Simulation summary

formula & system & functional & remark & result \\
\hline
Au_2 cluster on monolayer MoSe2 & most stable 3D or vertical isomer & r²SCAN+rVV10 & - & shortest Au-Au distance within the cluster 2.48 Å; shortest distance to a surface Se atom 2.39 Å; net Bader charge on the cluster -0.19 e; net Hirshfeld spin moment on the cluster 0.0 μB; adhesion energy against the free cluster frozen in this shape (positive if bound) 1.45 eV \\
a 4-atom Au cluster on bare InP(110) & lowest flat-lying form & r²SCAN+rVV10 & the flat form isn't level & shortest Au-Au distance within the cluster 2.58 Å; shortest distance to a surface P atom 2.29 Å; net Bader charge on the cluster -0.71 e; net Hirshfeld spin moment on the cluster 0.0 μB; adhesion energy against the free cluster frozen in this shape (positive if bound) 6.67 eV \\